Simulation summary

We ran r2SCAN+rVV10 on NH2 adsorbed on the clean, buckled-dimer Ge(100)-p(2×2) surface (adsorbed without dissociation, 0.78/nm²) and found that its net Bader charge on the adsorbate is -0.49 e, its vacuum level shift on adsorption is -0.23 eV and its magnitude of the adsorbate's Hirshfeld spin moment is 0.01 μB.

We ran harmonic transition-state theory on rev-vdW-DF2 on the fragmentation of surface-bound CH3NH into surface-bound CH3 and NH on the silicon-terminated (10-11) face of MoSi2 in its hexagonal form (remark: this method missed its lab check on barriers) and found that its log10 of the forward rate constant in s⁻¹ (200 °C) is -9.6, its log10 of the forward rate constant in s⁻¹ (300 °C) is -5.5, its log10 of the forward rate constant in s⁻¹ (400 °C) is -2.6 and its log10 of the backward rate constant in s⁻¹ (300 °C, per site at unit coverages) is -9.7.

We ran LAK on r2SCAN geometries on a Ga atom (neighbours O at 1.79, 1.84, 1.86 and 1.94 Å; nearest metal Ga at 2.83 Å; 4.41 Å from the defect) at an O vacancy (charge +1; the missing O was bonded to 2 In and 2 Ga; nearest metals Ga at 1.7 Å, In at 2.0 Å, In at 2.4 Å, Ga at 2.5 Å and Ga at 3.4 Å) in amorphous indium gallium oxide with an atomic In:Ga ratio of 1:2 (remark: a learned potential made the glass; this form is never the stable one in HSE06) and found that its net s spin on the atom (in its PAW sphere) is 0.003 electrons, its net p spin on the atom (in its PAW sphere) is 0.003 electrons and its net d spin on the atom (in its PAW sphere) is 0.000 electrons.

We ran r2SCAN + Landauer transport on interstitial nitrogen in the (112)[1-10] symmetrical tilt boundary of θ-phase CuAl2 (1.21 at/nm² of solute) (remark: this method missed its lab check on pure metals' clean boundaries; may include another fault beside the boundary; a lower structure may exist; the solute hardly binds there; the solute's site lies off the boundary plane; may not be converged) and found that its specific resistance added to the clean boundary's is 0.182 fΩ m², its specific resistance is 0.770 fΩ m², its mean electron reflection probability is 43.4 % and its Landauer conductance per area is 0.5633 ×10¹⁵ S/m².

We ran r2SCAN-D4/SMD//B3LYP-D4 on the aqueous cleavage of the Si-H bond of Si(GeH3)2(SiH3)-H (a cluster model of SiGe) by HF (3 further explicit waters, etchant at 1 mol/L, associative path) (remark: this method missed its lab check) and found that its Gibbs energy barrier at 25 °C (largest rise from the reactants or any minimum reached first) is 80.8 kJ/mol and its log10 of the Eyring rate per bond in s⁻¹ (25 °C, 1 mol/L of etchant) is -1.4.

We ran r2SCAN-D4/SMD//B3LYP-D4 on the reaction CH3C(O)OOH + GeHF(GeH3)2 → CH3COOH + GeHF(GeH3)(OGeH3) in aqueous solution (non-ionized species at 1 mol·L⁻¹ in pure water, solvent not modeled explicitly) (remark: checked against only a few measurements) and found that its Gibbs energy of reaction at 25 °C is -355.2 kJ/mol.

We ran DFT (PBEsol) on monoclinic (P21/c) Hf0.5Zr0.5O2 with Al on 12.5% of the cation sites and F on 6.25% of the anion sites (stress-free, one quasi-random Hf14Zr14Al4O60F4 cell) (remark: not checked against measurements; a more distorted form of the stress-free polar phase is lower) and found that its energy relative to the polar Pca21 phase is -56.3 meV per formula unit.

We ran rev-vdW-DF2 on r2SCAN+rVV10 geometries on one Ne atom in B- and P-doped silica glass with B:P:Si = 3:2:14 (simulated as Si28B6P4O75) (most favorable site in one cell, center to nearest glass atom 2.83 Å before insertion, shortest contact after insertion 2.86 Å for Ne–O) (remark: not checked against measurements; the glass is a bond-switching model) and found that its solution energy (from the free gas, negative if bound) is -0.08 eV.

We ran HSE06 hybrid DFT on the vacancy–vacancy complex (V_O–V_O) in InGaZnO4 (IGZO) in #10 (ordered cation arrangement, most stable geometry at each charge q) (remark: its two charges lie on unlike sites or axes; not checked against measurements) and found that its transition level above valence band (+2/0) is 2.95 eV, its pressure coefficient of the transition level's height above the valence band (+2/0) is -56 meV/GPa and its pressure coefficient of the transition level's depth below the conduction band (+2/0) is 79 meV/GPa.

When the aqueous reaction Si(NH2)2F-NH2 + F⁻ (Si–N cleavage, SiN_x cluster model) (3 extra explicit H2O, [etchant] = 1 M, associative pathway) is calculated with DLPNO-CCSD(T)/CBS//B3LYP-D4 plus ωB97M-V/SMD solvation (remark: this method missed its lab check; ωB97M-V's Si-N barriers are far below those from measured etch rates), the Gibbs energy barrier at 25 °C (largest rise from the reactants or any minimum reached first) is 86.7 kJ/mol and the log10 of the Eyring rate per bond in s⁻¹ (25 °C, 1 mol/L of etchant) is -2.4.

We ran r2SCAN meta-GGA on the antipolar Pbca phase of Hf0.5Zr0.5O2 with 6.25% C substitution on the cation sublattice (cell and ions relaxed to zero stress, single Hf15Zr15C2O64 SQS cell) (remark: not checked against measurements) and found that its shortest edge of the pseudocubic cell is 5.041 Å, its middle edge of the pseudocubic cell is 5.088 Å and its longest edge of the pseudocubic cell is 5.239 Å.

We ran HSE06 on r2SCAN+rVV10 geometries on Ca:ZrO2 in the antipolar Pbca phase, 3.12 cation% Ca, with compensating V_O on 1.56% of O sites (εxx = εyy = +3% referred to the polar phase's (111) plane, this phase's own lowest-energy orientation, one SQS realization, Zr31CaO63) (remark: not checked against measurements) and found that its highest filled level relative to the polar Pca21 film's (aligned at the anions) is -0.03 eV and its lowest empty level relative to the polar Pca21 film's (aligned at the anions) is 0.06 eV.

We ran PBEsol ΔSCF on r2SCAN+rVV10 geometries on a C atom (in a molecule with no bond to the surface; bonded to H, 2 C and Hf; one of 8 alike) of intact adsorbed Hf(MeCp)2Me(OMe) on α-cristobalite SiO2(101) with 4.9 single silanols per nm² (coverage 0.61 per nm²) (remark: its lab check passed, but had no case like this) and found that its core-level C 1s binding energy (from the vacuum level of the adsorbate-free surface, calibrated to one measured line) is 290.04 eV.

We ran DFT (PBEsol) on gallium- and fluorine-doped tetragonal ZrO2 (space group P42/nmc) with Ga on 12.5% of the cation sites and F on 6.25% of the anion sites (cell and ions relaxed to zero stress, single Zr28Ga4O60F4 SQS cell) (remark: not checked against measurements) and found that its shortest edge of the pseudocubic cell is 5.054 Å, its middle edge of the pseudocubic cell is 5.059 Å and its longest edge of the pseudocubic cell is 5.229 Å.

When the reaction Ti(NH2)Br2* → TiBr2* + NH2* on N/Ti-terminated TiN(100) is calculated with RPBE//rev-vdW-DF2, the activation barrier from the adsorbed reactant is 1.34 eV.

We ran r2SCAN meta-GGA on the FCC Rh (111)/C49 ZrSi2 (001) heterostructure (from bottom to top, interface supercell of 17:4 surface cells, strain no more than 2.2%, close-packed rows 11° off those of the crystal before) (remark: this method missed its lab check; an idealized interface; it has moments that may be an artifact) and found that its work of adhesion (between the lower Rh and the upper ZrSi2) is 3.82 J/m².